Calculated properties

Formula	Space group	System	Method	Remark	Result
oxygen-doped wurtzite Al₀.₇₅Sc₀.₂₅N (6.25% of the anion sites) with 2.08% compensating cation vacancies	-	(0001) film, -3% biaxial strain, Al₃₅Sc₁₂N₄₅O₃ SQS cell, homogeneous polarization switching via the h-BN-like structure	DFT-LDA	-	P_sp (half the switching charge along c) 130.2 μC cm⁻²
monoclinic HfO2	P21/c	vacancy of O next to a vacancy of O, on the O site with 4 Hf neighbours at a mean 2.20 Å and the O site with 4 Hf neighbours at a mean 2.20 Å, net spin 0 μB at charge 0 and 1 μB at charge -1, in a metastable form at charge 0	DD-r²SCAN	-	acceptor level (1−/0) above E_v 5.35 eV; acceptor level (1−/0) below E_c 1.23 eV
amorphous indium-zinc oxide (2:1 In:Zn)	-	Zn atom (bonded to 5 O at 1.97 to 2.24 Å), defect-free, melt-quenched sample 7	LAK on r²SCAN geometries	such values missed their lab check; a learned potential made the glass	C_Q (e²qQ/h) of ⁶⁷Zn -9.0 MHz
initially unpassivated aluminum (100) surface with sulfur adsorbed to an areal density of 3.1 atoms/nm²	-	removal of one surface atom as Al(g), simulation cell with a 1.27 nm² cross-section parallel to the surface	RPBE//r²SCAN+rVV10	not checked against measurements; a rebuilt layer, which a real surface needn't reach; an upper bound	E_rem, lowest value among the sites found, any ligands sourced from the surface 3.45 eV
HF-driven scission of the Ge–O bond of Ge(GeH₃)(OH)₂–OGeH₃, a cluster model of native germanium oxide, in aqueous solution	-	3 extra explicit H2O, [etchant] = 1 M, associative pathway	ωB97M-V/SMD//B3LYP-D4	this method missed its lab check	reactant-complex free energy at 25 °C, referenced to the free reactants 19.5 kJ mol⁻¹; Gibbs free energy change at 25 °C from the separated reactants to transition state 1 (Ge-F bond-forming step) 54.6 kJ mol⁻¹; ΔG for forming the first intermediate, an adduct, from the separate reactants at 25 °C 15.8 kJ mol⁻¹; second-intermediate free energy referenced to the free reactants (adduct, 25 °C) 51.1 kJ mol⁻¹; ΔG(separated reactants → adduct IM3) at 25 °C 17.3 kJ mol⁻¹; Gibbs free energy of the fourth transition state (Ge-O bond cleavage) relative to the separated reactants at 25 °C 19.5 kJ mol⁻¹
pristine GaN (101̄0) facet	-	Cl atom (bonded to Cl) of intact adsorbed Cl2, adsorbed at an areal density of 1.01/nm²	PBEsol ΔSCF on r²SCAN+rVV10 geometries	not checked against measurements; at best metastable, as a reacted form is lower; less sure, as electrons probably drifted into a level that the hole pulls down	Cl 2p3/2 binding energy minus that of Cl bonded to Cl in gaseous Cl₂ -5.35 eV
F on O's site in amorphous In-Ga oxide (In:Ga = 1:5)	-	at an O site originally bonded to Ga at 1.84 Å, Ga at 1.90 Å, Ga at 1.98 Å	HSE	a learned potential made the glass; not checked against measurements; one site in one model	V_O filling energy per ½F₂ (charge +2 vacant, +1 occupied, ε_F at the CBM, negative if energy is released) -3.66 eV
the reaction MoBr4* → MoBr3* + Br* on Si-terminated tetragonal MoSi2(112) precovered with 6.5 CH3 per nm²	-	1.24 nm² cell	r²SCAN+rVV10//rev-vdW-DF2	the same calculation in rev-vdW-DF2 missed its lab check on clean surfaces' barriers; the surface itself rearranges; the layer rearranges into a higher form than its reference, and a lower one may exist; an adsorbed state may be short-lived; the layer has a lower arrangement that the search missed; may include a further rebuilding of the surface	activation energy from the adsorbed reactant 0.94 eV
gas-phase reaction MoO₂F₂ + HN(CH₃)₂ → MoO₂(N(CH₃)₂)F + HF	-	-	r²SCAN-D4//ωB97X-D3(BJ)	the same calculation in ωB97M-V missed its lab check on activation energies; the saddle lies below the separated products	ΔH‡(298 K) relative to separated reactants on the singlet surface 15.0 kJ mol⁻¹
amorphous In-Ga-Zn oxide (In:Ga:Zn = 1:3:6)	-	Zn atom (bonded to 3 O and 1 H; to 4 O without the defect; 1.58 Å from the defect) at an O vacancy holding one H (charge -1; as H on metal; the missing O was bonded to 4 Zn; nearest metals Zn at 1.6 Å, Zn at 1.8 Å, Zn at 1.8 Å, Zn at 2.3 Å and Zn at 3.1 Å)	LAK on r²SCAN geometries	such values missed their lab check; a learned potential made the glass; metals trap two of the electrons, and in HSE06 such forms are almost never as stable as charge +1; the sign means little, as η is near 1	C_Q (e²qQ/h) of ⁶⁷Zn 9.8 MHz
GaAs(100)-(2×2), ending in As dimers with one H each	-	etch step *Ga + *AsH + HF(g) + H2O(g) → *Ga-F + *AsH-H + H2O(g) (HF splitting its H-F bond over Ga and AsH, with H2O as the proton's relay), 1.28 nm² cell	RPBE//r²SCAN+rVV10	not checked against measurements	joint adsorption energy of both molecules prior to reaction, with negative values for bound states -0.35 eV; energy of the separated products relative to the separated reactants -0.09 eV; reaction energy from the separated reactants to the adsorbed products, before desorption 0.31 eV; E_des of the gaseous product -0.40 eV
third transition state in the aqueous cleavage of the Si-Si bond of SiF3-SiH2CH3 (a cluster model of carbon-doped silicon) by F⁻	-	3 further explicit waters, etchant at 1 mol/L, associative path; at this point: Si-Si breaks and H transfer	ωB97M-V/SMD//B3LYP-D4	-	Wiberg bond order between the central Si and the leaving Si 0.25; central Si atomic charge (IAO) 1.96 e; charge of the departing Si atom in the intrinsic atomic orbital basis 0.28 e
gas-phase protolytic ligand exchange between TiCl₄ and CH₃C(O)OH forming Ti(CH₃C(O)O)Cl₃ and HCl	-	-	r²SCAN-D4//ωB97X-D3(BJ)	the same calculation in ωB97M-V missed its lab check on transition metals' reaction enthalpies	298 K reaction enthalpy 3.3 kJ mol⁻¹
elemental silicon	Fd3̄m	chromium replacing silicon at the Shockley partial of 90° character, Burgers vector 1/6⟨112⟩, line along ⟨110⟩, glide plane (111), core structure: glide set, with the single-period reconstruction, one defect per 15.4 Å of line	r²SCAN	this method missed its lab check	segregation energy to the dislocation with E_F at VBM + 0.08 eV, sign chosen so that positive means attraction 1.02 eV; segregation energy to the dislocation with E_F at VBM + 0.59 eV, sign chosen so that positive means attraction 1.34 eV
ferroelectric o-phase (Pca21) ZrO₂ (111) layer between two grounded Ru (0001) contacts	-	6 cation planes thick, hcp Ru strained to fit the film, abrupt single-domain model, polarization counted from cubic fluorite, with 1/2 O added and 1/2 H added for each outermost cation at its top interface, polarized away from the top interface	r²SCAN+rVV10	not checked against measurements; includes any change in the interface's reconstruction	energy change from the stoichiometric interface relative to O₂ and H₂ at 0 K, uncorrected -2.79 eV per OH added
interstitial oxygen in amorphous indium gallium oxide (In:Ga = 2:1)	-	-	HSE06 (relaxed in HSE06)	a learned potential made the glass; not checked against measurements, and a related check on crystals missed	standard deviation of the (-1/-2) charge transition level over sites 0.18 eV
hafnon (hafnium(IV) silicate)	-	Sb_Hf, net magnetization 0 μB (q = -3), 1 μB (q = -4)	DD-r²SCAN	one charge is never the lowest (negative U); such values missed their lab check	E(q = -3, R_eq of q = -4) − E(q = -3, R_eq of q = -3) 1.59 eV; Huang–Rhys factor in charge state -3, starting from the geometry of charge state -4 50; effective mode energy in charge state -3, one-dimensional -3/-4 configuration coordinate 27 meV; E(q = -4, R_eq of q = -3) − E(q = -4, R_eq of q = -4) 1.36 eV; Huang–Rhys factor in charge state -4, starting from the geometry of charge state -3 44; effective mode energy in charge state -4, one-dimensional -3/-4 configuration coordinate 26 meV
B-Nb2O5	C2/c	K on Nb's site	DD-RSH-CAM	-	full width at half maximum of the emission band at 300 K for hole capture at charge -2 0.85 eV
hafnium zirconate	Pc	C_O–N_O pair, polar orthorhombic phase, Hf and Zr in alternate (001) planes, charge 0, spin 1/2, on the O site with 2 Hf and 2 Zr at a mean 2.19 Å and the O site with 2 Hf and 2 Zr at a mean 2.19 Å, about C1 symmetry, nucleus: Hf with 6 O at 2.02 to 2.22 Å and 1 N at 2.41 Å, 3.63 Å from the atom with the most spin	r²SCAN on HSE06 geometries	the isotropic part lacks core polarization	¹⁷⁷Hf Fermi contact hyperfine interaction 34.2 MHz; ¹⁷⁷Hf anisotropic hyperfine parameter b (A∥ = a + 2b) 1.84 MHz
reaction Ir(C2H4)2(acac)* → Ir(C2H4)2* + acac* on Ir(111) precovered with 11.2 Al per nm²	-	1.61 nm² cell, acac: acetylacetonate	r²SCAN+rVV10//rev-vdW-DF2	the same calculation in rev-vdW-DF2 missed its lab check on clean surfaces' barriers; the surface itself rearranges; an adsorbed state may be short-lived; the search may have missed a lower arrangement of the layer; DFT didn't follow the whole path	activation energy from the adsorbed reactant 0.24 eV
β-Si3N4(0001) with 6.0 NH2 and 6.0 NH per nm²	-	etch step (*N)SiF3 + HCl(g) + NH3(g) → *NH + NH3(g) + SiClF3(g) (HCl breaking the last Si-N back bond, with NH3 as the proton's relay; once the site has reacted with 2 HF), 1.50 nm² cell	HSE06-D3(BJ)//r²SCAN+rVV10 with a CCSD(T) cluster correction	r2SCAN+rVV10 missed its lab check on barriers; a higher saddle may lie on the way	ΔE_TS vs. isolated reactants -0.07 eV; activation energy of the reverse reaction starting from the adsorbed products 1.24 eV
α-Ga₂O₃ (R-3c) doped with Zr on 3.12% of the Ga sites (1.3×10²¹ cm⁻³)	-	periodic array of neutral dopants, at the undoped r2SCAN lattice, site symmetry 3	r²SCAN	not checked against measurements	average bond length around Zr 2.081 angstrom; distance from Zr to its closest neighboring atom 2.001 angstrom; longest first-neighbour distance around the zirconium atom 2.161 angstrom; Zr displacement from the substitutional site 0.06 angstrom; mean undoped-host bond length at the substitution site 1.999 angstrom
protonolysis reaction GeCl₄(g) + HN(CH₃)₂(g) → GeCl₃N(CH₃)₂(g) + HCl(g)	-	-	ωB97X-D3(BJ)	-	Ge-N distance (new bond, first product) 1.80 angstrom; Ge–N Mayer bond order in the first product (new bond) 1.08; first product's Hirshfeld charge on germanium 0.45 e; length of the new hydrogen–chlorine bond in the second reaction product 1.28 angstrom; H-Cl Mayer BO (bond formed, product 2) 0.99
rhombohedral barium metatitanate	R3m	Er_Ba	HSE	this method missed its lab check on levels	zero-phonon line for hole capture in charge state 0 3.58 eV; reorganization energy for hole capture by the q = 0 defect 1.00 eV; avg. phonon energy (h⁺ capture at q = 0) 78 meV; lower bound on the Huang–Rhys factor S for hole capture in charge state 0 12.9; classical NMP hole-capture barrier (initial charge state 0) 1.67 eV; PL peak position for radiative hole capture by the 0 charge state 2.58 eV